{"formula": "Hf(NH2)F4 adsorbed on the Hf/N-terminated HfN(100) surface", "xc": "rev-vdW-DF2", "N-H bond length within the adsorbate [Å]": 1.02}